Computed values

Calculations on an ordered monolayer of the phosphonic acid C12H27O3P (R-PO(OH)2 → RPO3H* + ½ H2, R = dodecyl) on uncoated θ-TaN(0001) whose outermost layer is Ta (3.84 molecules per nm², 2 per cell) with r²SCAN+rVV10 on rev-vdW-DF2 geometries (remark: not checked against measurements; the uncoated surface has a lower, rebuilt form; a head's P has sunk onto the metal, so it's no plain phosphonate; a packing with broken molecules is lower, so the layer may not last; a proton has passed between the heads, so the equation gives their average form) yield a per-molecule reaction energy ΔEr (from the uncoated surface and gaseous reactant, ΔEr < 0 favorable) of -4.34 eV.
Calculations on an ordered monolayer of the carboxylic acid C3H6O2 (R-COOH → RCOO* + H*, R = ethyl, H* on a surface anion) on bare rutile SnO2(110) (2.33 molecules per nm², 1 per cell) with BEEF-vdW on rev-vdW-DF2 geometries (remark: not checked against measurements; sensitive to the slab's thickness) yield a per-molecule reaction energy ΔEr (from the uncoated surface and gaseous reactant, ΔEr < 0 favorable) of -2.29 eV.
With r²SCAN+rVV10 on rev-vdW-DF2 geometries, we obtain for an ordered monolayer of the alcohol C8H18O (R-OH → RO* + ½ H2, R = octyl) on clean Cu(100) (4.51 molecules per nm², 2 per cell) (remark: not checked against measurements) a per-molecule reaction energy ΔEr (from the uncoated surface and gaseous reactant, ΔEr < 0 favorable) of -1.23 eV and a bare-surface work function Φ0 of 4.65 eV.
With optB88-vdW on rev-vdW-DF2 geometries, we obtain for an ordered monolayer of the phosphonic acid C8H19O3P (R-PO(OH)2 → RPO3H* + ½ H2, R = octyl) on bare NiAl(110) (4.33 molecules per nm², 1 per cell) (remark: not checked against measurements) a per-molecule reaction energy ΔEr (from the uncoated surface and gaseous reactant, ΔEr < 0 favorable) of -3.39 eV.
Calculations on an ordered monolayer of the alkyne C6H10 (R-C≡CH → RCC* + ½ H2, R = butyl) on clean Ir(111) (5.24 molecules per nm², 1 per cell) with rev-vdW-DF2 (remark: not checked against measurements; a thicker slab probably binds a little more strongly) yield a per-molecule reaction energy ΔEr (from the uncoated surface and gaseous reactant, ΔEr < 0 favorable) of -1.72 eV and a grafting energy per unit area from the vapour onto the ungrafted surface (negative = favourable) of -9.0 eV/nm².
Calculations on an ordered monolayer of the alkyne C14H26 (Si-H* + R-C≡CH → Si-CH=CHR*, R = dodecyl) on hydrogen-terminated silicon (110) surface with a single hydrogen atom on every outermost silicon atom (4.79 molecules per nm², 2 per cell) with r²SCAN+rVV10 on rev-vdW-DF2 geometries (remark: not checked against measurements) yield a per-molecule reaction energy ΔEr (from the uncoated surface and gaseous reactant, ΔEr < 0 favorable) of -3.02 eV.
With optB88-vdW on rev-vdW-DF2 geometries, we obtain for an ordered monolayer of the phosphonic acid C12H27O3P (R-PO(OH)2 → RPO3H* + ½ H2, R = dodecyl) on unfunctionalized TiC(100) (4.29 molecules per nm², 2 per cell) (remark: not checked against measurements) a per-molecule reaction energy ΔEr (from the uncoated surface and gaseous reactant, ΔEr < 0 favorable) of -3.32 eV.
With optB88-vdW on rev-vdW-DF2 geometries, we obtain for an ordered monolayer of the phosphonic acid C10H6F17O3P (R-PO(OH)2 → RPO3H* + ½ H2, R = 1H,1H,2H,2H-perfluorodecyl) on bare Al(111) (2.9 molecules per nm², 1 per cell) (remark: not checked against measurements; a thicker slab binds a little more weakly) a per-molecule reaction energy ΔEr (from the uncoated surface and gaseous reactant, ΔEr < 0 favorable) of -3.81 eV.
With r²SCAN+rVV10 on rev-vdW-DF2 geometries, we obtain for an ordered monolayer of the phosphonic acid C12H27O3P (R-PO(OH)2 → RPO3* + H2, R = dodecyl) on clean Pt(111) (5 molecules per nm², 1 per cell) (remark: not checked against measurements) a per-molecule reaction energy ΔEr (from the uncoated surface and gaseous reactant, ΔEr < 0 favorable) of -0.96 eV and a bare-surface work function Φ0 of 5.84 eV.
With optB88-vdW on rev-vdW-DF2 geometries, we obtain for an ordered monolayer of the alcohol C10H5F17O (R-OH → RO* + H*, R = 1H,1H,2H,2H-perfluorodecyl, H* on a surface anion) on clean monoclinic ZrO2(001) (2.48 molecules per nm², 2 per cell) (remark: not checked against measurements; the surface may rebuild to a lower form) a per-molecule reaction energy ΔEr (from the uncoated surface and gaseous reactant, ΔEr < 0 favorable) of -3.24 eV.
With BEEF-vdW on rev-vdW-DF2 geometries, we obtain for an ordered monolayer of the thiol C18H38S (R-SH → RS* + ½ H2, R = octadecyl) on bare Ta(110) (5.21 molecules per nm², 2 per cell) (remark: not checked against measurements) a per-molecule reaction energy ΔEr (from the uncoated surface and gaseous reactant, ΔEr < 0 favorable) of -3.27 eV and a bare-surface work function Φ0 of 5.02 eV.
With rev-vdW-DF2, we obtain for an ordered monolayer of the thiol C4H10S (R-SH → RS* + ½ H2, R = butyl) on clean Ti(0001) (5.39 molecules per nm², 2 per cell) (remark: not checked against measurements; r2SCAN+rVV10's magnetism here may be an artefact; without spin, though the layer may be magnetic) a per-molecule reaction energy ΔEr (from the uncoated surface and gaseous reactant, ΔEr < 0 favorable) of -3.06 eV and a grafting energy per unit area from the vapour onto the ungrafted surface (negative = favourable) of -16.5 eV/nm².
With r²SCAN+rVV10 on rev-vdW-DF2 geometries, we obtain for an ordered monolayer of the carboxylic acid C9H18O2 (R-COOH → RCOO* + H*, R = octyl, H* on a surface anion) on unfunctionalized MgO(100) (3.79 molecules per nm², 1 per cell) (remark: not checked against measurements) a per-molecule reaction energy ΔEr (from the uncoated surface and gaseous reactant, ΔEr < 0 favorable) of -2.17 eV.
With r²SCAN+rVV10 on rev-vdW-DF2 geometries, we obtain for an ordered monolayer of the alcohol C18H38O (R-OH → RO* + H*, R = octadecyl, H* on a surface anion) on pristine (10-10) surface of wurtzite ZnO (3.98 molecules per nm², 2 per cell) (remark: not checked against measurements; protons moved, so the layer isn't quite the equation's product) a per-molecule reaction energy ΔEr (from the uncoated surface and gaseous reactant, ΔEr < 0 favorable) of -2.95 eV.
With BEEF-vdW on rev-vdW-DF2 geometries, we obtain for an ordered monolayer of the amine C10H6F17N (R-NH2 → RNH2*, R = 1H,1H,2H,2H-perfluorodecyl) on bare tetragonal SrTiO3(001), SrO-ended (3.3 molecules per nm², 1 per cell) (remark: not checked against measurements) a per-molecule reaction energy ΔEr (from the uncoated surface and gaseous reactant, ΔEr < 0 favorable) of -1.30 eV.
With rev-vdW-DF2, we obtain for an ordered monolayer of the carboxylic acid C7H6O2 (R-COOH → RCOO* + H*, R = phenyl, H* on a surface anion) on clean hexagonal La2O3(0001) (4.99 molecules per nm², 2 per cell) (remark: not checked against measurements; includes a rearrangement of the surface) a per-molecule reaction energy ΔEr (from the uncoated surface and gaseous reactant, ΔEr < 0 favorable) of -2.19 eV and a grafting energy per unit area from the vapour onto the ungrafted surface (negative = favourable) of -10.9 eV/nm².
Calculations on an ordered monolayer of the phosphonic acid C6H6F9O3P (R-PO(OH)2 → RPO3H* + ½ H2, R = 1H,1H,2H,2H-perfluorohexyl) on bare Ru(0001) (2.27 molecules per nm², 1 per cell) with rev-vdW-DF2 (remark: not checked against measurements) yield a per-molecule reaction energy ΔEr (from the uncoated surface and gaseous reactant, ΔEr < 0 favorable) of -2.00 eV, a grafting energy per unit area from the vapour onto the ungrafted surface (negative = favourable) of -4.5 eV/nm² and a bare-surface work function Φ0 of 5.38 eV.
With optB88-vdW on rev-vdW-DF2 geometries, we obtain for an ordered monolayer of the aminosilane C15H35NSi (O-H* + R-SiMe2(NMe2) → O-SiMe2R* + HNMe2, R = undecyl) on 4H-SiC(0001):OH, with a 1:1 ratio of OH to top-layer Si atoms (2.44 molecules per nm², 1 per cell) (remark: not checked against measurements; on the hexagonally stacked one of this polytype's two terraces) a per-molecule reaction energy ΔEr (from the uncoated surface and gaseous reactant, ΔEr < 0 favorable) of -1.30 eV.
With r²SCAN+rVV10 on rev-vdW-DF2 geometries, we obtain for an ordered monolayer of C6H6O (R-OH → RO* + ½ H2, R = phenyl) on clean Mo(110) (4.09 molecules per nm², 2 per cell) (remark: not checked against measurements; a ring has leant over, and binds through its carbons) a per-molecule reaction energy ΔEr (from the uncoated surface and gaseous reactant, ΔEr < 0 favorable) of -2.27 eV.
Calculations on an ordered monolayer of the thiol C10H5F17S (R-SH → RS* + ½ H2, R = 1H,1H,2H,2H-perfluorodecyl) on clean Ni(111) (2.75 molecules per nm², 1 per cell) with optB88-vdW on rev-vdW-DF2 geometries (remark: not checked against measurements) yield a per-molecule reaction energy ΔEr (from the uncoated surface and gaseous reactant, ΔEr < 0 favorable) of -2.75 eV.
Calculations on an ordered monolayer of the thiol C6H6S (R-SH → RS* + H*, R = phenyl, H* on a surface anion) on uncoated rutile-phase TiO2(110) (3.49 molecules per nm², 2 per cell) with BEEF-vdW on rev-vdW-DF2 geometries (remark: not checked against measurements; sensitive to the slab's thickness; protons moved, so the layer isn't quite the equation's product) yield a per-molecule reaction energy ΔEr (from the uncoated surface and gaseous reactant, ΔEr < 0 favorable) of -0.60 eV.
Calculations on an ordered monolayer of the carboxylic acid C7HF5O2 (R-COOH → RCOO* + ½ H2, R = pentafluorophenyl) on unfunctionalized RuAl(110) (3.19 molecules per nm², 2 per cell) with optB88-vdW on rev-vdW-DF2 geometries (remark: not checked against measurements; r2SCAN+rVV10's magnetism here may be an artefact) yield a per-molecule reaction energy ΔEr (from the uncoated surface and gaseous reactant, ΔEr < 0 favorable) of -2.01 eV.
Calculations on an ordered monolayer of the alcohol C10H5F17O (R-OH → RO* + ½ H2, R = 1H,1H,2H,2H-perfluorodecyl) on bare Co(0001) (2.72 molecules per nm², 1 per cell) with BEEF-vdW on rev-vdW-DF2 geometries (remark: not checked against measurements) yield a per-molecule reaction energy ΔEr (from the uncoated surface and gaseous reactant, ΔEr < 0 favorable) of -1.20 eV and a bare-surface work function Φ0 of 5.14 eV.
With rev-vdW-DF2, we obtain for an ordered monolayer of the carboxylic acid C19H38O2 (R-COOH → RCOO* + ½ H2, R = octadecyl) on bare Re(0001) (5.08 molecules per nm², 1 per cell) (remark: not checked against measurements) a per-molecule reaction energy ΔEr (from the uncoated surface and gaseous reactant, ΔEr < 0 favorable) of -2.81 eV, a grafting energy per unit area from the vapour onto the ungrafted surface (negative = favourable) of -14.3 eV/nm² and a bare-surface work function Φ0 of 5.25 eV.